{"compound": "orthorhombic magnesium silicon nitride", "method": "r2SCAN", "hydrogenic donor binding energy [meV]": 83.9, "a_B* of a hydrogen-like donor [Å]": 10.3, "total (electronic + ionic) dielectric constant ε_0 for screening of a point charge": 8.3}
{"compound": "Ag2HgGeTe3S", "space_group": "P1", "method": "r2SCAN+rVV10", "hydrogenic donor binding energy [meV]": 6.3, "a_B* of a hydrogen-like donor [Å]": 72.3, "total (electronic + ionic) dielectric constant ε_0 for screening of a point charge": 15.7}
{"compound": "SrPb3S4", "space_group": "R-3m", "method": "r2SCAN+rVV10", "hydrogenic donor binding energy [meV]": 1.2, "a_B* of a hydrogen-like donor [Å]": 98.5, "total (electronic + ionic) dielectric constant ε_0 for screening of a point charge": 61.7}
{"compound": "AlAs (aluminum arsenide)", "method": "r2SCAN", "hydrogenic donor binding energy [meV]": 47.8, "a_B* of a hydrogen-like donor [Å]": 14.5, "total (electronic + ionic) dielectric constant ε_0 for screening of a point charge": 10.2}